Compound & Space group & System & Theory & Calculated minimum direct band gap [eV] \\
\hline
cubic ZnSO₄ & F4̄3m & at p = 6 GPa & HSE06@PBE & 6.996 \\
orthorhombic CsKPdBr₄ & Pmmm & under +6.75% shear between [100] and [010] & HSE & 2.575 \\